{"compound": "zincblende gallium arsenide(110) slab", "system": "8.0 Å film", "method": "PBE+D3(BJ)", "E_vac − E_VBM [eV]": 4.93, "expt.": "ionisation energy 5.56 eV ((110) face)"}
{"compound": "GeSnO4", "space_group": "Cmmm", "system": "(010) surface, 13.3 Å film", "method": "r²SCAN", "E_vac − E_VBM [eV]": 7.75}
{"compound": "α-PtO2", "space_group": "P-3m1", "system": "sheet, 2 layers", "method": "HSE06@PBE", "E_vac − E_VBM [eV]": 8.05}
{"compound": "monoclinic ordered Zr0.5Ti0.5O2(100) slab", "space_group": "C2/m", "system": "10.3 Å film", "method": "PBE", "E_vac − E_VBM [eV]": 6.00}
{"compound": "tetragonal ordered Mg0.5Zn0.5O(110) slab", "space_group": "P4/mmm", "system": "10.6 Å film", "method": "PBE+D3(BJ)", "E_vac − E_VBM [eV]": 4.46}
{"compound": "tetragonal ordered Hf0.5Ti0.5O2(110) slab", "space_group": "I41md", "system": "7.1 Å film", "method": "SCAN", "E_vac − E_VBM [eV]": 7.98}
{"compound": "Li2FCl", "space_group": "P3m1", "system": "(11-20) surface, 14.2 Å film", "method": "RPBE", "E_vac − E_VBM [eV]": 7.29}
{"compound": "tetragonal CdTeMoO6", "space_group": "P-421m", "system": "nanosheet, 1 layer", "method": "HSE06@PBE", "E_vac − E_VBM [eV]": 8.95}
{"compound": "rutile vanadium dioxide(001) slab", "space_group": "P42/mnm", "system": "7.0 Å film", "method": "PBE+U", "remark": "doubtful", "E_vac − E_VBM [eV]": 5.40}
{"compound": "orthorhombic magnesium silicon nitride(100) slab", "system": "8.0 Å film", "method": "HSE06@PBE", "E_vac − E_VBM [eV]": 5.70}
{"compound": "rhombohedral ordered In0.5Al0.5N(11-20) slab", "space_group": "R3m", "system": "8.3 Å film", "method": "HSE06@PBE", "E_vac − E_VBM [eV]": 5.93}
{"compound": "CuPt-ordered GaAlAs2", "space_group": "R3m", "system": "(11-20) surface, 10.0 Å film", "method": "r²SCAN", "E_vac − E_VBM [eV]": 5.39}
{"compound": "monoclinic In3GaSe3S", "space_group": "Pm", "system": "nanosheet, 1 layer", "method": "PBE0@PBE", "remark": "doubtful", "E_vac − E_VBM [eV]": 6.74}
{"compound": "monoclinic WMoSTe3", "space_group": "Cm", "system": "nanosheet, 1 layer", "method": "PBE+D3(BJ)", "remark": "doubtful", "E_vac − E_VBM [eV]": 5.09}
{"compound": "tetragonal RhTaO4(110) slab", "space_group": "I41md", "system": "9.5 Å film", "method": "BLYP", "E_vac − E_VBM [eV]": 6.34}
{"compound": "GaAl2P3", "system": "slab model of the (010) surface, about 12 Å thick ({110} on the underlying cubic axes), with Sb for the outermost P", "method": "LAK", "E_vac − E_VBM [eV]": 4.31}
{"compound": "tetragonal SiS2", "space_group": "I-42d", "system": "(110) surface, 12.0 Å film", "method": "HSE06@PBE", "E_vac − E_VBM [eV]": 7.53}
{"compound": "chalcopyrite AgInSe2", "space_group": "I-42d", "system": "(110) surface, 4.4 Å film", "method": "HSE06", "E_vac − E_VBM [eV]": 6.52}
{"compound": "vacancy-ordered double perovskite cesium tin(IV) chloride(110) slab", "system": "3.7 Å film", "method": "PBEsol+D3(BJ)", "E_vac − E_VBM [eV]": 6.65}
{"compound": "3R-MoTe2", "space_group": "R3m", "system": "sheet, 3 layers", "method": "PW91", "remark": "doubtful", "E_vac − E_VBM [eV]": 4.74, "expt.": "MoTe2 (P63/mmc): ionisation energy 4.9 eV ((0001) face, photoemission)"}
{"compound": "tetragonal ordered Ge0.5Si0.5O2(100) slab", "space_group": "P-421m", "system": "8.5 Å film", "method": "PBE0@PBE", "E_vac − E_VBM [eV]": 10.19}
{"compound": "indium nitride", "system": "slab model of the (11-20) surface, about 7 Å thick", "method": "PBEsol", "E_vac − E_VBM [eV]": 5.44}
{"compound": "rhombohedral ScSbSeTe2", "space_group": "R3m", "system": "nanosheet, 1 layer", "method": "PBE+D3(BJ)", "remark": "doubtful", "E_vac − E_VBM [eV]": 4.24}
{"compound": "orthorhombic tellurium trioxide(100) slab", "space_group": "Pnma", "system": "13.2 Å film", "method": "HSE06@PBE", "E_vac − E_VBM [eV]": 10.34}